{"formula": "KScH₂As₂O₈", "sg": "#15", "xc": "r2SCAN+rVV10", "calculated density [g/cm3]": 3.20, "E_compound − E_competing phases [meV per atom]": 0, "atomization energy per atom [eV per atom]": 4.71}
{"formula": "Pb₂PtO₆", "sg": "#136", "xc": "r2SCAN meta-GGA", "calculated density [g/cm3]": 10.02, "E_compound − E_competing phases [meV per atom]": 38, "atomization energy per atom [eV per atom]": 4.00, "N(E_F) [per eV per atom]": 0.04}
{"formula": "ordered ZnSe₀.₈S₀.₂", "sg": "#160", "xc": "r2SCAN+rVV10", "calculated density [g/cm3]": 5.14, "E_compound − E_competing phases [meV per atom]": 8, "atomization energy per atom [eV per atom]": 3.08}
{"formula": "SnP₂Se₆", "sg": "#146", "xc": "r2SCAN+rVV10", "calculated density [g/cm3]": 4.64, "E_compound − E_competing phases [meV per atom]": -49, "atomization energy per atom [eV per atom]": 3.21}
{"formula": "LuP₃O₉", "sg": "#9", "xc": "r2SCAN meta-GGA", "calculated density [g/cm3]": 3.69, "E_compound − E_competing phases [meV per atom]": 11, "atomization energy per atom [eV per atom]": 5.79}
{"formula": "TiMoB", "sg": "#63", "xc": "r2SCAN meta-GGA", "calculated density [g/cm3]": 7.04, "E_compound − E_competing phases [meV per atom]": 3, "atomization energy per atom [eV per atom]": 6.13, "N(E_F) [per eV per atom]": 0.47}
{"formula": "La₆Ir₂O", "sg": "#14", "xc": "r2SCAN meta-GGA", "calculated density [g/cm3]": 8.21, "E_compound − E_competing phases [meV per atom]": 30, "atomization energy per atom [eV per atom]": 5.65, "N(E_F) [per eV per atom]": 0.74}
{"formula": "Mg₂Hg₂OF₆", "sg": "#227", "xc": "r2SCAN meta-GGA", "calculated density [g/cm3]": 7.03, "E_compound − E_competing phases [meV per atom]": -38, "atomization energy per atom [eV per atom]": 3.79}
{"formula": "monoclinic ZrMo₂O₈", "sg": "#15", "lab value": "density = 4.771 g/cm³ (monoclinic, powder, X-ray density, X-ray diffraction)", "xc": "r2SCAN meta-GGA", "calculated density [g/cm3]": 4.75, "E_compound − E_competing phases [meV per atom]": -9, "atomization energy per atom [eV per atom]": 6.14}
{"formula": "α-MoGe₂", "lab value": "MoGe2 (β, MoSi2 type, I4/mmm): density = 8.91 g/cm³ (calculated from X-ray cell)", "xc": "r2SCAN+rVV10", "calculated density [g/cm3]": 8.57, "E_compound − E_competing phases [meV per atom]": -101, "atomization energy per atom [eV per atom]": 4.89, "N(E_F) [per eV per atom]": 0.10}
{"formula": "Fe₈Al₃", "sg": "#166", "xc": "r2SCAN meta-GGA", "calculated density [g/cm3]": 6.54, "E_compound − E_competing phases [meV per atom]": 58, "atomization energy per atom [eV per atom]": 4.51, "N(E_F) [per eV per atom]": 1.06}
{"formula": "Li₂PbGeS₄", "sg": "#121", "lab value": "density = 4.244 g/cm³ (tetragonal, 173 K, calculated from X-ray cell)", "xc": "r2SCAN+rVV10", "calculated density [g/cm3]": 4.25, "E_compound − E_competing phases [meV per atom]": -21, "atomization energy per atom [eV per atom]": 3.79}
{"formula": "Ta2Se9", "sg": "P-1", "xc": "r2SCAN+rVV10", "calculated density [g/cm3]": 6.27, "E_compound − E_competing phases [meV per atom]": 31, "atomization energy per atom [eV per atom]": 4.25}
{"formula": "Y₂HfN₃", "sg": "#164", "xc": "r2SCAN meta-GGA", "calculated density [g/cm3]": 8.21, "E_compound − E_competing phases [meV per atom]": 9, "atomization energy per atom [eV per atom]": 6.80, "N(E_F) [per eV per atom]": 0.18}
{"formula": "tetragonal TlInTe2", "sg": "I4/mcm", "xc": "r2SCAN+rVV10", "calculated density [g/cm3]": 7.27, "E_compound − E_competing phases [meV per atom]": -78, "atomization energy per atom [eV per atom]": 2.98}
{"formula": "Tm5Hg2Te2", "sg": "Cmce", "xc": "r2SCAN+rVV10", "calculated density [g/cm3]": 10.56, "E_compound − E_competing phases [meV per atom]": -11, "N(E_F) [per eV per atom]": 0.42}